Calculated properties

TiNi4Cu3 (space group I4/mmm) was studied in r2SCAN, where its volume equals 11 Å³ per atom.